DFT results

With HSE06, we obtain for an O atom (bonded to 3 Al at 1.73 to 1.89 Å; 3.0 Å from the defect's centre; 3.8 Å into the amorphous Al2O3 from the interface) at an O vacancy with 2 N in place of 2 O beside it (charge +3; spin moment 1 μB; 0.8 Å into the amorphous Al2O3 from the interface) in a stack of a-Al2O3/a-InGaZn4O7 stack (remark: one small model of the interface; includes a wider rearrangement of the stack; atoms move off their sites) an IAO-derived net atomic charge q(O) in the ground state of -0.90 e.
With r2SCAN on HSE06 geometries, we obtain for a native N interstitial adjacent to Y substituting for Al (N_i–Y_Al) in 2H-AlN (charge +1, spin 1, about C1 symmetry, nucleus: N with 1 N at 1.25 Å, 2 Al at 1.88 to 1.95 Å and 1 Y at 2.39 Å, part of the defect, 1.25 Å from the atom with the most spin) (remark: in a test radical the isotropic part was over 25% off the all-electron value) a ¹⁴N isotropic hyperfine coupling constant of 15.8 MHz and an axial part b of the ¹⁴N hyperfine interaction (A∥ = a_iso + 2b) of -9.53 MHz.